DFT results

Task: estimate the r²SCAN+rVV10 result for anatase TiO2 with 2 W for Ti and 1 Ti vacancy in 8 formula units (lowest arrangement found, stress-free, space group P2) (remark: not checked against measurements).
Answer: average distance from W to its bonded neighbors 1.877 Å, effective coordination number of W 5.2, average distance from Ti to its bonded neighbors 1.936 Å and effective coordination number of Ti 5.6